Simulation summary

DFT-PBEsol run on Cd4Cu7As [#58], r2SCAN structure, axes c < a < b finished: resistivity–mean free path product for transport along a, constant-λ approximation = 17.6 ×10⁻¹⁶ Ω m², ρ₀λ product along b (constant mean free path approximation) = 15.2 ×10⁻¹⁶ Ω m², ρλ along the c axis at constant λ = 16.7 ×10⁻¹⁶ Ω m², ρλ (constant λ, from direction-averaged σ) = 16.4 ×10⁻¹⁶ Ω m²
hybrid DFT (HSE06) run on Zn4Pd4La3 [#71], r2SCAN structure, axes a < b < c finished: resistivity–mean free path product for transport along a, constant-λ approximation = 13.3 ×10⁻¹⁶ Ω m², ρ₀λ product along b (constant mean free path approximation) = 19.6 ×10⁻¹⁶ Ω m², ρλ along the c axis at constant λ = 24.7 ×10⁻¹⁶ Ω m², ρλ (constant λ, from direction-averaged σ) = 18.0 ×10⁻¹⁶ Ω m²
DFT (r2SCAN) run on Ru2SrGe2 [#139], r2SCAN structure finished: resistivity–mean free path product for transport along a, constant-λ approximation = 25.0 ×10⁻¹⁶ Ω m², ρλ along the c axis at constant λ = 28.0 ×10⁻¹⁶ Ω m², ρλ (constant λ, from direction-averaged σ) = 25.9 ×10⁻¹⁶ Ω m²
RPBE run on rock-salt TaC (remark: not checked against measurements; the phonons aren't converged) finished: product of bulk resistivity and electron mean free path, ρ₀λ, for constant mean free path = 7.10 ×10⁻¹⁶ Ω m²
DFT-PBEsol run on LaRhSi3 [I4mm], r2SCAN structure finished: resistivity–mean free path product for transport along a, constant-λ approximation = 16.4 ×10⁻¹⁶ Ω m², ρλ along the c axis at constant λ = 19.3 ×10⁻¹⁶ Ω m², ρλ (constant λ, from direction-averaged σ) = 17.3 ×10⁻¹⁶ Ω m²
DFT-PBEsol run on Zr5Sb3As [P63/mcm], r2SCAN structure finished: resistivity–mean free path product for transport along a, constant-λ approximation = 23.1 ×10⁻¹⁶ Ω m², ρλ along the c axis at constant λ = 13.0 ×10⁻¹⁶ Ω m², ρλ (constant λ, from direction-averaged σ) = 18.3 ×10⁻¹⁶ Ω m²
hybrid DFT (HSE06) run on Al2PtLi [#225], r2SCAN structure finished: product of bulk resistivity and electron mean free path, ρ₀λ, for constant mean free path = 10.7 ×10⁻¹⁶ Ω m²
r²SCAN+SOC run on MgCu2-type LuAl2 (remark: not checked against measurements) finished: product of bulk resistivity and electron mean free path, ρ₀λ, for constant mean free path = 14.3 ×10⁻¹⁶ Ω m²
LAK run on InMg3 [#194], r2SCAN structure finished: resistivity–mean free path product for transport along a, constant-λ approximation = 10.5 ×10⁻¹⁶ Ω m², ρλ along the c axis at constant λ = 9.96 ×10⁻¹⁶ Ω m², ρλ (constant λ, from direction-averaged σ) = 10.3 ×10⁻¹⁶ Ω m²
LAK run on L21 AlScPd2 (remark: not checked against measurements; the lattice has imaginary phonons at 295 K in one or more functionals) finished: product of bulk resistivity and electron mean free path, ρ₀λ, for constant mean free path = 9.59 ×10⁻¹⁶ Ω m²
LAK run on WGe2 [Pnma], r2SCAN structure, axes b < a < c finished: resistivity–mean free path product for transport along a, constant-λ approximation = 95.5 ×10⁻¹⁶ Ω m², ρ₀λ product along b (constant mean free path approximation) = 65.4 ×10⁻¹⁶ Ω m², ρλ along the c axis at constant λ = 87.2 ×10⁻¹⁶ Ω m², ρλ (constant λ, from direction-averaged σ) = 80.6 ×10⁻¹⁶ Ω m²
DFT (r2SCAN) run on AlTa2C MAX phase (remark: not checked against measurements) finished: resistivity–mean free path product for transport along a, constant-λ approximation = 10.2 ×10⁻¹⁶ Ω m², ρλ along the c axis at constant λ = 46.2 ×10⁻¹⁶ Ω m², (ρ₀λ)_avg, average over transport directions, constant mean free path = 13.8 ×10⁻¹⁶ Ω m²
hybrid DFT (HSE06) run on Cu2Lu [#74], r2SCAN structure, axes a < b < c finished: resistivity–mean free path product for transport along a, constant-λ approximation = 8.01 ×10⁻¹⁶ Ω m², ρ₀λ product along b (constant mean free path approximation) = 14.2 ×10⁻¹⁶ Ω m², ρλ along the c axis at constant λ = 14.8 ×10⁻¹⁶ Ω m², ρλ (constant λ, from direction-averaged σ) = 11.4 ×10⁻¹⁶ Ω m²
hybrid DFT (HSE06) run on SrAg2Si2 [I4/mmm], r2SCAN structure finished: resistivity–mean free path product for transport along a, constant-λ approximation = 17.5 ×10⁻¹⁶ Ω m², ρλ along the c axis at constant λ = 12.7 ×10⁻¹⁶ Ω m², ρλ (constant λ, from direction-averaged σ) = 15.5 ×10⁻¹⁶ Ω m²
DFT (r2SCAN) run on alpha-MoB, r2SCAN structure finished: resistivity–mean free path product for transport along a, constant-λ approximation = 9.22 ×10⁻¹⁶ Ω m², ρλ along the c axis at constant λ = 13.9 ×10⁻¹⁶ Ω m², ρλ (constant λ, from direction-averaged σ) = 10.4 ×10⁻¹⁶ Ω m²
DFT-PBEsol run on AlMgSi [#62] (remark: not checked against measurements) finished: resistivity–mean free path product for transport along a, constant-λ approximation = 31.4 ×10⁻¹⁶ Ω m², ρ₀λ product along b (constant mean free path approximation) = 9.50 ×10⁻¹⁶ Ω m², ρλ along the c axis at constant λ = 12.3 ×10⁻¹⁶ Ω m², (ρ₀λ)_avg, average over transport directions, constant mean free path = 13.7 ×10⁻¹⁶ Ω m²
LAK run on CdY2Ge2 [#127], r2SCAN structure finished: resistivity–mean free path product for transport along a, constant-λ approximation = 39.0 ×10⁻¹⁶ Ω m², ρλ along the c axis at constant λ = 21.3 ×10⁻¹⁶ Ω m², ρλ (constant λ, from direction-averaged σ) = 30.5 ×10⁻¹⁶ Ω m²
LAK run on C54 TiSi2 [#70], r2SCAN structure, axes a < b < c finished: resistivity–mean free path product for transport along a, constant-λ approximation = 10.7 ×10⁻¹⁶ Ω m², ρ₀λ product along b (constant mean free path approximation) = 12.0 ×10⁻¹⁶ Ω m², ρλ along the c axis at constant λ = 13.8 ×10⁻¹⁶ Ω m², ρλ (constant λ, from direction-averaged σ) = 12.0 ×10⁻¹⁶ Ω m²
DFT-PBEsol run on Bi2Pb2Te5 [#164], r2SCAN structure (remark: without dispersion, so weakly bound layers or chains may lie too far apart; its Fermi surface is small, so slight doping could change this greatly; it has a gap, or nearly one, in some functional, so may be no metal) finished: resistivity–mean free path product for transport along a, constant-λ approximation = 224 ×10⁻¹⁶ Ω m², ρλ along the c axis at constant λ = 799 ×10⁻¹⁶ Ω m², ρλ (constant λ, from direction-averaged σ) = 295 ×10⁻¹⁶ Ω m²
DFT-PBEsol run on AuCu3-type Pd3Mg, r2SCAN structure finished: product of bulk resistivity and electron mean free path, ρ₀λ, for constant mean free path = 7.73 ×10⁻¹⁶ Ω m²
r²SCAN+SOC run on ZnNi2Ge [#225], r2SCAN structure finished: product of bulk resistivity and electron mean free path, ρ₀λ, for constant mean free path = 7.19 ×10⁻¹⁶ Ω m²
LAK run on Ga3Ta [#139], r2SCAN structure finished: resistivity–mean free path product for transport along a, constant-λ approximation = 50.4 ×10⁻¹⁶ Ω m², ρλ along the c axis at constant λ = 39.1 ×10⁻¹⁶ Ω m², ρλ (constant λ, from direction-averaged σ) = 46.0 ×10⁻¹⁶ Ω m²
hybrid DFT (HSE06) run on fluorite-type In2Pt, r2SCAN structure finished: product of bulk resistivity and electron mean free path, ρ₀λ, for constant mean free path = 9.43 ×10⁻¹⁶ Ω m²
LAK run on PtBiSe [#198], r2SCAN structure finished: product of bulk resistivity and electron mean free path, ρ₀λ, for constant mean free path = 21.9 ×10⁻¹⁶ Ω m²